Computed values

With r2SCAN, we obtain for an H atom (of a hydroxyl; nearest O at 1.005 and 1.70 Å; its O has Ga at 1.89 Å (which has 4 O), Ga at 1.89 Å (4 O)) at interstitial H (charge +1; as a hydroxyl; nearest metals Ga at 2.4 Å, Zn at 2.6 Å, Ga at 2.6 Å, Ga at 3.1 Å and Zn at 3.1 Å) in amorphous InGaZnO4 (remark: such values missed their lab check, which had only other elements; a learned potential made the glass) a NQCC C_Q for ²H of 0.184 MHz and an EFG asymmetry parameter η of 0.11.